DFT results

C4H6Se (C2/c) was studied in SCAN+rVV10, where its volume equals 10.6 Å³/atom.

Within PET-OMat-S (machine-learned potential), TbNi4Au intermetallic (F-43m) is found to have a volume of 14.1 Å³/atom.